diffusion of the pair of substitutional Ni and a vacancy on Cu sites along the (211) twin boundary in θ-CuAl2 was studied in GGA-PBEsol (remark: not checked against measurements; a path might leave an antisite behind; may depend on the cell's width; a lower path may exist), where its migration energy along [01-1] equals 2.02 eV, its in-plane diffusion barrier normal to [01-1] equals 2.02 eV, its minimum migration barrier over directions, relative to the bulk value equals 0.51 eV and its migration barrier in the easiest direction minus the bulk's, plus the segregation energy equals 0.03 eV.
Within binary-encounter-Bethe (BEB) theory on G0W0 levels//ωB97X-D3(BJ), gaseous W(PH3) (name: (phosphine)tungsten) (remark: not checked against measurements; a ground state's spin is unsure) is found to have a total electron-impact ionization cross section Q_ion(50 eV) of 14.4 Å², a total electron-impact ionization cross section Q_ion(70 eV) of 14.0 Å², a total electron-impact ionization cross section Q_ion(100 eV) of 12.7 Å², a total electron-impact ionization cross section Q_ion(200 eV) of 9.30 Å², a total electron-impact ionization cross section Q_ion(500 eV) of 5.16 Å² and a total electron-impact ionization cross section Q_ion(1000 eV) of 3.06 Å².
rhombohedral GeTe in R3m (polar rhombohedral structure, in shear on (11-20) along [-1101], other stresses relaxed) was studied in r²SCAN (remark: the structure may change to another form before the highest stress), where its length of the most stretched Ge–Te bond at 5.7% shear strain equals 3.510 Å, its length of the most stretched Ge–Te bond at 6.1% shear strain equals 3.527 Å, its length of the most stretched Ge–Te bond at 7% shear strain equals 3.571 Å, its length of the most stretched Ge–Te bond at 8.8% shear strain equals 3.654 Å, its length of the most stretched Ge–Te bond at 10.5% shear strain equals 3.744 Å and its length of the most stretched Ge–Te bond at 11.3% shear strain equals 3.790 Å.
An In atom (bonded to 5 O at 2.07 to 2.25 Å) in amorphous In-Ga oxide (In:Ga = 1:2) (defect-free, quenched sample 7) was studied in HSE06 on r2SCAN geometries (remark: such values missed their lab check, which had only other elements; a learned potential made the glass), where its ¹¹⁵In quadrupolar coupling constant C_Q equals -139 MHz.
the Si-terminated C49-TiSi₂(021) slab (cell edges a < c < b) with adsorbed SiBrN(CH₃)₂ was studied in rev-vdW-DF2 (remark: this method missed its lab check), where its E_f vs. CH₄(g), NH₃(g), SiH₄(g), HBr(g) and H₂(g) equals -0.53 eV.
The band of the antisymmetric N-H stretch of weakly hydrogen-bonded NH2 bonded to Hf and Si (mixed with the N-H stretch of weakly hydrogen-bonded NH bonded to two Si; one mode per cell) at the reacting site after the step N-H* + Hf(NMe2)4 → N-Hf(NMe2)3* + HNMe2 on (0001) face of beta-Si₃N₄ carrying 6.0 NH₂ sites and 6.0 NH sites per nm² (1.5 nm² cell) was studied in GGA-PBEsol (remark: not checked against measurements; the product may have lower forms; rough, from few k-points), where its IR band intensity per simulation cell (sum over both field directions parallel to the surface) equals 59 km/mol.
Within r2SCAN on HSE06 geometries, a substitutional Cu impurity at the Ga site (Cu(Ga)) in GaP (charge -1, spin 1/2, about C1 symmetry, nucleus: Ga with 4 P at 2.34 to 2.37 Å, 3.87 Å from the atom with the most spin) is found to have a net spin within the atom's Voronoi cell of -0.001 electrons.
Within transition-state theory on r2SCAN+rVV10, the reaction Al-O + NH3 → Al-NH2 + H-O of one molecule with one Al-O bond in non-crystalline LaAlO₃ (at one 1.78 Å bond picked for a low transition state and for a low product, with the attacked Al bonded to 4 O, and the leaving O to 3 Al and 1 La at angles of 91°, 92° and 175° to the bond) (remark: not checked against measurements; a learned potential made the glass; other bonds change too; no tunnelling or back reaction) is found to have a log₁₀(k_0/s⁻¹) at 25 °C, with the zero-point term absorbed into the prefactor k_0 of 15.1, a log₁₀(k_0/s⁻¹) at 400 °C, with the zero-point term absorbed into the prefactor k_0 of 14.0 and a log₁₀(k_0/s⁻¹) at 900 °C, with the zero-point term absorbed into the prefactor k_0 of 13.6.
Within r2SCAN+rVV10, the ligand transfer O* + SF4 → O-SF3* + F*, which hands F to a top La atom (originally bonded to 6 O) on bare h-La₂O₃(0001) slab (1.20 nm² cell) (remark: not checked against measurements) is found to have a ΔE_ads before reaction (negative if bound) of -1.49 eV, a reaction energy relative to the separated reactants of -1.88 eV and a reaction energy from the separated reactants to the product, at the best site found of -2.95 eV.
Within r2SCAN ΔSCF on r2SCAN+rVV10 geometries, an F atom (bonded to Si; one of 2 alike) of intact adsorbed SiF2 on α-cristobalite SiO2(101) with 2.4 OSiMe3 and 2.4 OH per nm² (coverage 0.61 per nm²) (remark: its lab check passed, but had no case like this; one of several forms of this termination; at best metastable, as a reacted form is lower) is found to have a F 1s core-level binding energy (CLBE, from the surface's pre-adsorption vacuum level, aligned to one measured peak) of 690.68 eV.
Hf(NH₃)F₂* → Hf(NH₂)(HF)F* on Hf/N-terminated HfN(100) was studied in rev-vdW-DF2 (remark: this method missed its lab check; the path's real top is probably higher; probably too high; only an estimate, as no saddle converged), where its E_a from the adsorbed reactant equals 2.59 eV.
a Ga vacancy near the interface of pseudomorphic Al0.5Ga0.5N on GaN(0001) (4.2 Å into the GaN from interface 2, the N face, (000-1), of GaN against Al0.5Ga0.5N, at a site bonded to 4 N) was studied in r²SCAN (remark: one site in one model; the defect moves or rebonds away from this site; the same calculation in HSE06 missed its lab check), where its effective U for charge state +3 equals 0.74 eV.
gaseous Ta(CH3)2Br3 was studied in ωB97X-D3(BJ), where its μ_tot equals 1.22 D.
Within harmonic transition-state theory on rev-vdW-DF2, HCOOH(ads) → COOH(ads) + H(ads) on Mo(321) at a CO precoverage of 9.0 nm⁻² (1.11 nm² cell) (remark: this method missed its lab check on clean surfaces' barriers; the layer rearranges into a higher form than its reference, and a lower one may exist; the layer has a lower arrangement that the search missed; the search may have missed a lower arrangement of the layer) is found to have a log10 of the reverse rate constant in s⁻¹ at 300 °C, per site at unit coverages of 5.1.
Within G0W0@ωB97X-D3(BJ)//ωB97X-D3(BJ), gaseous Rh(dmae)2 (name: bis(2-dimethylaminoethoxo)rhodium) (remark: not checked against measurements) is found to have an ionisation energy of occupied level 7, counted from the highest, degenerate levels grouped of 9.0 eV, an ionisation energy of occupied level 8, counted from the highest, degenerate levels grouped of 9.2 eV, an ionisation energy of occupied level 9, counted from the highest, degenerate levels grouped of 9.8 eV, an ionisation energy of occupied level 10, counted from the highest, degenerate levels grouped of 10.3 eV, an ionisation energy of occupied level 11, counted from the highest, degenerate levels grouped of 10.4 eV and an ionisation energy of occupied level 12, counted from the highest, degenerate levels grouped of 11.5 eV.
Within ωB97M-V//ωB97X-D3(BJ), the gas-phase dissociation SbCl3(NMe3)⁻ → SbCl2(NMe3)⁻ + Cl (remark: not checked against measurements) is found to have a ΔE_diss(0 K) of 3.35 eV.
a single Al adatom on 4H-SiC(0001), with one H on each top Si atom was studied in r2SCAN+rVV10 (remark: may depend on the cell and k-mesh), where its nearest-neighbor H distance at the saddle point of the minimum-barrier hop equals 2.17 Å, its adatom z coordinate at the saddle point of the easiest hop, with the clean surface's topmost atom at z = 0 equals 2.01 Å, its net atomic charge from Bader analysis at the saddle of the easiest hop equals 0.18 e and its magnitude of the Hirshfeld atomic spin population N↑ − N↓ of the adatom at the easiest hop's saddle point equals 0.71 μB.
Within GGA-PBEsol, a single Ag adatom on Re(0001) (remark: the same calculation in r2SCAN+rVV10 missed its lab check on barriers) is found to have a hopping diffusion barrier E_hop along the lowest-barrier direction of 0.124 eV.
the aqueous cleavage of the Si-Sb bond of SiF3-SbH2 (a cluster model of antimony-doped silicon) by HF2⁻ (3 further explicit waters, etchant at 1 mol/L, associative path) was studied in ωB97M-V/C-PCM//B3LYP-D4 (remark: this method missed its lab check), where its G(TS4) − G(separated reactants) for H transfer at 25 °C equals -26.0 kJ mol⁻¹ and its ΔG of the product complex vs. separated reactants (25 °C) equals -123.5 kJ mol⁻¹.
Within r²SCAN, the Bi–vacancy complex (Bi(Si)–Va(Si)) in Si (in its lowest form at each charge) (remark: the spin is unsure) is found to have a defect relaxation volume in charge state -1 at E_F = E_VBM of -1.1 Å3, a relaxation volume for q = -1, E_F at the CBM of 1.7 Å3, a strain derivative of the defect formation energy, dE_f/dε, for biaxial tension in the (001) plane, q = -1, E_F at the VBM of 8 meV/%, a strain derivative of the defect formation energy for uniaxial stress along [110] (tensile strain positive), charge state -1, E_F at the VBM, minimum over defect orientations of 2 meV/% and an upper limit over orientations of the formation energy vs. tensile strain slope, uniaxial stress along [110], charge -1, Fermi energy at the valence band edge of 5 meV/%.
The band of the skeletal bend at Al bonded to C and three O (mixed with the Ga-O stretch of O bonded to Al, Ga and Zn; the higher in wavenumber of 2 such; one mode per cell) at the reacting site before the step O-AlMe(OiPr)* + H2O → O-Al(OH)(OiPr)* + CH4 (earlier: AlMe2(OiPr) monomer binds at O-H and loses Me as CH4) on a-InGaZnO₄ (6.9 OH/nm²) (1.2 nm² cell) was studied in r2SCAN+rVV10 (remark: one small patch, and a learned potential made the glass; less sure, as it couples to atoms that were held), where its portion of the band attributable to the stated motion equals 21 %.
The C–Hf complex (C(O)–Hf(Zr)) in monoclinic ZrO₂ (charge +1, spin 1/2, on the O site with 3 Zr at a mean 2.09 Å, about C1 symmetry, nucleus: O with 2 Zr at 2.06 to 2.11 Å and 1 Hf at 2.08 Å, 2.77 Å from the atom with the most spin) was studied in HSE06, where its isotropic ¹⁷O hyperfine constant A_iso equals -11.2 MHz, its anisotropic ¹⁷O hyperfine coupling constant b (A∥ = a + 2b) equals -3.97 MHz, its C_Q(¹⁷O) equals -0.91 MHz, its quadrupolar asymmetry parameter η_Q equals 0.51, its net spin within the atom's Voronoi cell equals 0.026 electrons and its site-projected net spin of s character (PAW sphere) equals 0.001 electrons.
Within r²SCAN, a substitutional As impurity at the O site (As(O)) in cubic In₂O₃ (net spin 1 μB at charge +4 and 0 μB at charge +3) (remark: it has rearranged away from the named sites; one charge is never the lowest (negative U); from an extrapolated curve; such barriers missed their lab check, and real ones can be far lower) is found to have a classical electron capture barrier at charge +4 from the configuration coordinate diagram of 0.01 eV.
WO₂Cl₂ adsorbed on (112)-oriented, Si-terminated tetragonal WSi₂ after predeposition of 14.5 Si atoms per nm² (1.24 nm² cell) was studied in RPBE//rev-vdW-DF2 (remark: the same calculation in rev-vdW-DF2 missed its lab check on clean surfaces; the surface itself rearranges; it may split as it lands; the search may have missed a lower arrangement of the layer), where its change in adsorption energy relative to the clean surface (positive = weaker binding) equals 0.35 eV.